According to LAK on r²SCAN geometries, an O atom (bonded to 3 In and 1 Ga; 2.78 Å from the defect) at interstitial H (charge -1; as H on metal; nearest metals Zn at 1.7 Å, In at 1.9 Å, Zn at 2.6 Å, Ga at 2.8 Å and Ga at 3.0 Å) in a-InGaZnO$_4$ obtained at a quenching rate of 270 K ps⁻¹ (remark: such values missed their lab check; a learned potential made the glass; usually not the lowest form at this charge) has a quadrupole coupling C_Q of ¹⁷O of -2.71 MHz. At the RPBE on r²SCAN geometries level, the intrinsic stacking fault on (111) in Ru [Fm-3m] (under 3% compressive strain along the plane's normal, counting the work against that constant stress) (remark: not checked against measurements) shows a fault energy of -754 mJ/m². According to PBE0-D3(BJ) on r²SCAN+rVV10 geometries, one HF molecule in amorphous SiO2 (at one cell's bottleneck, in a ring of 8 Si and 8 O atoms, centred 2.17 Å from the nearest atom of the undisturbed glass, closest contact H to O 1.58 Å) (remark: not checked against measurements; a learned potential made the glass) has a barrier to permeation (highest point of the easiest path through the glass, relative to the free gas) of 0.06 eV and a barrier to diffusion (highest point of the easiest path through the glass, relative to the lowest site) of 0.42 eV. At the r²SCAN molecular dynamics level, the N primary knock-on atom (PKA) in AlN (aluminum nitride) [P6$_3$mc, no. 186] (wurtzite, PKA bonded to 4 Al, 192-atom supercell at 0 K, launched toward a bonded neighbor about 3° off that bond axis, 3° from the direction to a bonded neighbor, 71° from the c axis, impact parameter 0.1 Å with the Al atom 1.9 Å ahead, single trajectory at a PKA energy of 39.1 eV) shows a number of vacant Al sites left of 1, a number of vacant N sites left of 0.00, a number of atoms left out of place (interstitial, shifted or on another element's site) of 2, a number of atoms that took a like atom's site of 0.00 and a final distance of the struck atom from its site of 0.2 Å. According to PBE0-D3(BJ)//ωB97X-D3(BJ), gaseous RuF3(OH) (name: trifluoro(hydroxo)ruthenium) (remark: a ground state's spin is unsure) has an electronic energy of the singlet relative to the quintet of 0.44 eV and an electronic energy of the triplet relative to the quintet of 0.39 eV. At the rev-vdW-DF2 level, surface-bound SiCl$_3$ on silicon-terminated TaSi$_2$(10$\bar{1}$2) (remark: this method missed its lab check) shows a formation energy (against HCl(g), SiH4(g) and H2(g)) of -3.29 eV. At the r²SCAN+rVV10 level, monoclinic P21/c ZrO$_2$ doped with 3.12% Te on the cation sites (unstressed, disorder represented by a single Zr$_{31}$TeO$_{64}$ quasirandom cell) shows an effective coordination number of Te of 4.1, a mean bond length of Te of 2.032 Å, an effective coordination number of Zr of 6.7, a mean bond length of Zr of 2.143 Å, an effective coordination number of O of 3.4 and a mean bond length of O of 2.142 Å. According to r²SCAN + harmonic transition-state theory, host-network oxygen near the interface of a-InGaZnO$_4$ covered by a-HfO$_2$ (0.8 Å into the amorphous HfO2 from interface 1, total charge +1, reaction: O-H → H on another O, sought towards the channel's middle) (remark: one path at one site in one model; the products have a lower arrangement; only H's modes are counted; no tunnelling; not checked against measurements) has a kinetic isotope effect on the reverse rate, hydrogen over deuterium (at 125 °C) of 3.7 and a kinetic isotope effect on the reverse rate, hydrogen over deuterium (at 400 °C) of 2.3. According to RPBE//r²SCAN+rVV10, the removal of one surface atom as H2O(g) on (001) surface of hydroxylated monoclinic HfO$_2$, 7.6 bridging OH groups per nm², following adsorption of 1.9 HCl per nm² (cell area 1.05 nm²) (remark: not checked against measurements; an upper bound) has a removal energy (at the easiest site found, with any ligands taken from the surface) of 0.65 eV. According to harmonic transition-state theory on optB88-vdW//rev-vdW-DF2, dissociation of adsorbed SiF$_3$ into SiF$_2$* and F* on Si-terminated t-WSi$_2$(112) (tetragonal) (remark: the same calculation in rev-vdW-DF2 missed its lab check on barriers; the saddle has no imaginary mode on a rigid slab) has a log10 of the forward rate constant in s⁻¹ (200 °C) of 7.2, a log10 of the forward rate constant in s⁻¹ (300 °C) of 8.0, a log10 of the forward rate constant in s⁻¹ (400 °C) of 8.6 and a log10 of the backward rate constant in s⁻¹ (300 °C, per site at unit coverages) of 8.2. At the rev-vdW-DF2 level, MoO2Cl2 adsorbed on bare cubic TaN(100), distorted (coverage 0.65 per nm², intact) (remark: the same calculation in r2SCAN+rVV10 missed its lab check; the thin slab distorts; the surface is metastable, as it has a lower form) shows an adsorption energy (negative if bound) of -5.84 eV. According to r²SCAN-D4//ωB97X-D3(BJ), gaseous Al(tBu)3 (name: tris(tert-butyl)aluminium) (remark: not checked against measurements) has an adiabatic electron affinity of 0.56 eV and an anion vertical detachment energy of 1.16 eV. According to PBEsol on HSE06 geometries, aluminum at an interstitial site (Al$_{\mathrm{i}}$) in Si (silicon) (charge +2, spin 1/2, about Td symmetry, nucleus: Si with 4 Si at 2.36 to 2.43 Å and 1 Al at 2.77 Å, 2.77 Å from the atom with the most spin, mean of 6 alike) (remark: another electronic state than HSE06's; not a gapped ground state in this method) has a net spin on the atom (in its Voronoi cell) of 0.003 electrons. At the rev-vdW-DF2//r²SCAN+rVV10 level, dichlorobis(cyclopentadienyl)hafnium adsorbed on clean molybdenum (110) surface (supercell area of 1.12 nm²) (remark: this method missed its lab check on desorption) shows a molecular adsorption energy (negative if bound) of -2.11 eV. At the DD-PBE0 on HSE06 geometries level, an arsenic dopant on a silicon site next to hydrogen at an interstitial site (As$_{\mathrm{Si}}$–H$_{\mathrm{i}}$) in 4H-silicon carbide (4H polytype, charge +1, spin 1/2, on the quasi-cubic site of Si, about Cs symmetry, nucleus: H with 1 C at 1.13 Å, part of the defect, 3.51 Å from the atom with the most spin) (remark: this charge is never the stable one) shows an isotropic ¹H hyperfine coupling a of 267 MHz, an axial ¹H hyperfine coupling b (A∥ = a + 2b) of 2.15 MHz and a net spin on the atom (in its Voronoi cell) of 0.114 electrons. At the r²SCAN+rVV10//rev-vdW-DF2 level, the surface reaction CH$_3$N(C)CH$_2$CH$_2$N(CH$_2$)CH$_3$_ads → CH$_3$N(C)CH$_2$CH$_2$N(CH)CH$_3$_ads + H_ads on NiAl(110), Al/Ni termination (remark: not checked against measurements) shows a reaction energy (each species adsorbed separately) of 0.03 eV. According to LDA, zinc-doped TiO$_2$ anatase (2 Zn in place of titanium and 2 vacant oxygen sites in 8 formula units) (energetically most favorable arrangement found, stress-free cell (P21), referred to ideal anatase axes with a ≤ b, mechanically clamped single-domain response at 0 K) (remark: the same calculation in r2SCAN+rVV10 missed its lab check; the anatase cell is probably only metastable; the anatase cell is partly reconstructed) has a lowest principal static permittivity of 15.8, a middle principal static permittivity of 25.3 and a highest principal static permittivity of 33.4. At the r²SCAN+rVV10 level, Pca2₁ HfO$_2$ with 6.25% Ce on the cation sites (uniform cation-plane-crossing switching path through Pbcm (oxygen crosses), (001) film, ε$_{biax}$ = +2%, one quasirandom Hf$_{30}$Ce$_2$O$_{64}$ cell) shows a volume per cation site (at the transition state) of 33.35 Å³ and a calculated band gap (at the transition state) of 2.01 eV. According to B3LYP-D4/C-PCM, INT2 for Si–Sn bond cleavage in SiH$_3$-SnH$_3$ (SiGeSn cluster model) by aqueous HF$_2$⁻ (3 further explicit waters, etchant at 1 mol/L, associative path; at this point: with the bond broken and a new group on the center) has a Si-Sn distance (bond to the leaving group) of 3.604 Å, a Si-F distance (new bond) of 1.728 Å and an angle between the new bond and the bond to the leaving group of 169 degrees. According to r²SCAN+rVV10, the polar Pca2₁ phase of Hf$_{0.5}$Zr$_{0.5}$O$_2$ with 18.8 cat.% Sb and compensating vacancies on 4.69% of O sites (zero external stress, one Hf$_{13}$Zr$_{13}$Sb$_6$O$_{61}$ SQS supercell, one domain, index 1 for the long axis and 3 for the polar axis, pointing along P relative to fluorite) (remark: not checked against measurements) has a piezoelectric constant e33 of -0.99 C/m², a piezoelectric constant e31 of -1.60 C/m², a piezoelectric constant e32 of -1.24 C/m², a piezoelectric constant e15 of -0.43 C/m² and a piezoelectric constant e24 of 0.42 C/m². At the r²SCAN level, the P21/c monoclinic phase of Hf$_{0.5}$Zr$_{0.5}$O$_2$ with Al dopants at 6.25% of cation sites and charge-neutralizing O vacancies at 1.56% of sites (on a (111) polar-phase template at +2% epitaxial strain, in its own energetically favored orientation, one Hf$_{15}$Zr$_{15}$Al$_2$O$_{63}$ quasirandom configuration) (remark: not checked against measurements) shows an energy relative to the polar Pca21 film of 5.7 meV per formula unit. According to HSE, a substitutional H on an O site in amorphous indium gallium oxide (In/Ga = 2/1) (mean over the 8 sites having 2 In and 1 Ga as neighbours) (remark: a learned potential made the glass; not checked against measurements) has a reaction energy per H of filling the vacancy from H2 gas (negative if favourable) (charge 0 when empty and +1 when filled, Fermi level at the conduction band minimum) of -0.64 eV and a reaction energy per H of filling the vacancy from H2 gas (negative if favourable) (charge +2 when empty and +1 when filled, Fermi level at the conduction band minimum) of 0.08 eV. At the PBE0-D3(BJ)//ωB97X-D3(BJ) level, the gas-phase electron-impact dissociative ionization e + WHCl → WH⁺ + Cl + 2e (remark: not checked against measurements) shows a thermochemical threshold energy at 0 K of 12.44 eV. At the ωB97X-D3(BJ) level, gaseous Ta(NEt2)⁻ (quartet, anion of: (diethylamido)tantalum) shows a zero-point energy of 3.745 eV. According to PBEsol (partly with r²SCAN force constants) + T-matrix and Boltzmann transport, substitutional fluorine (F$_{\mathrm{C}}$) in diamond (carbon) (q = +2, 1 unpaired spin, without phonon-carrier scattering) (remark: the same calculation in r2SCAN missed its lab check on dopants that give free carriers; leaves out scattering by the defect's spin or reorientation; rough, as it's largely extrapolated to long waves; from a small supercell, whose images affect the defect strongly; rough, as a distortion around the defect is nearly unstable; rough, as it relaxed to another structure than r2SCAN's; that move may be an artifact of one k-point) has a lattice thermal conductivity at 300 K (1e21 defects/cm³) of 195 W/(m K). According to r²SCAN+rVV10//rev-vdW-DF2, the reaction AlBr3* → AlBr2* + Br* on Al-terminated Al3Ta(110) (remark: this method puts whole depositions too far uphill) has a reaction energy (each species adsorbed separately) of 0.38 eV. At the r²SCAN on HSE06 geometries level, a native boron interstitial (B$_{\mathrm{i}}$) in zinc-blende boron nitride (charge +2, spin 1/2, about C3v symmetry, nucleus: N with 5 B at 1.48 to 1.71 Å, 1.48 Å from the atom with the most spin, mean of 3 alike) (remark: this charge is never the stable one; in a test radical the isotropic part was over 25% off the all-electron value) shows an isotropic ¹⁴N hyperfine coupling a of 8.91 MHz and an axial ¹⁴N hyperfine coupling b (A∥ = a + 2b) of 2.53 MHz. According to r²SCAN+rVV10, t-phase HfO$_2$ (P42/nmc) with 3.12% Sr (cation-site basis) and 1.56% compensating O vacancies (O-site basis) (on a (001) polar-phase template at -2% epitaxial strain, in its own energetically favored orientation, one Hf$_{31}$SrO$_{63}$ quasirandom configuration) (remark: not checked against measurements; the tetragonal cell is distorted, and is tetragonal only on average) has a mean optical permittivity of 4.70. According to PBE0-D3(BJ), the gas-phase reaction TiCl3(O2CH) → TiCl3 + O2CH (remark: not checked against measurements) has a bond dissociation enthalpy at 298 K of 360.2 kJ/mol and a reaction entropy at 298 K and 1 bar of 177 J/(mol K). According to transition-state theory with Eckart tunneling on PBE0-D3(BJ)//ωB97X-D3(BJ), the reaction of ZrF$_4$ with N$_2$H$_4$ to form Zr(NH$_2$NH)F$_3$ and HF in the gas phase (remark: the same calculation in ωB97M-V missed its lab check on rates) has a log10 of the rate constant in cm³ molecule⁻¹ s⁻¹ (100 °C, high-pressure limit) of -18.3, a log10 of the rate constant in cm³ molecule⁻¹ s⁻¹ (200 °C, high-pressure limit) of -17.2, a log10 of the rate constant in cm³ molecule⁻¹ s⁻¹ (300 °C, high-pressure limit) of -16.5 and a log10 of the rate constant in cm³ molecule⁻¹ s⁻¹ (400 °C, high-pressure limit) of -16.0. According to r²SCAN, an O atom (bonded to 4 In; 3.48 Å from the defect) at an O vacancy holding one H (charge +1; as H on metal; the missing O was bonded to 2 In and 1 Ga; nearest metals Ga at 2.0 Å, In at 2.4 Å, In at 2.7 Å, In at 3.1 Å and In at 3.3 Å) in amorphous InGaZnO_x (In/Ga/Zn molar ratio 10/1/1) (remark: not checked against measurements; a learned potential made the glass; without the cell's charged background, about 0.2 eV higher per unit of positive charge; with the core hole its sign may differ) has an initial-state O 1s binding-energy shift (relative to its element's mean in the defect-free film) of -0.17 eV and an initial-state O 1s binding-energy shift (relative to the same atom without the defect) of 0.23 eV. According to a collision-limit estimate on ωB97M(2)//PBE0-D3(BJ), the gas-phase reaction SiH2(NHMe2) → SiH2 + HNMe2 (remark: not checked against measurements) has a log10 of an upper bound on the high-pressure rate constant in s⁻¹ (200 °C) of 2.3, a log10 of an upper bound on the high-pressure rate constant in s⁻¹ (300 °C) of 5.0 and a log10 of an upper bound on the high-pressure rate constant in s⁻¹ (400 °C) of 6.9.